Computed values

compound & space group & case & theory & remark & result \\
\hline
La$_{2}$BiAlO$_{6}$ (lanthanum bismuth aluminum oxide) & P4/mmm & - & MACE-MPA-0 (machine-learned potential) & - & volume per atom 14.2 Å3/atom \\
SiGe & Pmma & - & Tersoff (force field) & - & volume per atom 21.3 Å3/atom \\
Pb2CaI6 & P3m1 & - & DFT-LDA & doubtful: it includes the strain energy of another functional's geometry & formation energy -1.30 eV atom⁻¹ \\
GaAlN2 & P3m1 & -1.5% biaxial strain in the (0001) plane & vdW-DF2 & - & calculated electronic band gap 3.04 eV \\
intermetallic Ag$_{5}$Cu$_{2}$Al$_{5}$ & P3m1 & - & rev-vdW-DF2 & - & unit-cell parameter a 2.861 angstrom; c-axis lattice parameter 26.87 angstrom; density 6.989 g cm⁻³; average distance from each atom to its closest neighbor 2.737 angstrom; minimum first-shell distance around Cu 2.538 angstrom; distance from copper to the furthest atom in its first coordination sphere 2.861 angstrom \\
SnSi$_{9}$ (tin silicide) & I-4m2 & +1% uniaxial strain along [001] & GFN1-xTB (tight binding) & - & strain energy per atom 0.591 meV atom⁻¹; uniaxial normal stress (compression negative) 0.836 GPa \\
TiWO$_{5}$ (titanium tungsten oxide) & I4mm & - & DFT (PBE) & - & calculated minimum direct band gap 0.754 eV \\
NbOS & Pmn2$_{1}$ & - & vdW-DF & - & D(E) averaged from about 0.2 eV below to about 0.2 eV above E$_{F}$ 0.487 states/eV per atom \\